C10H2F4O2S (P-1) by GW (G₀W₀@r2SCAN) => calculated minimum direct band gap 5.649 eV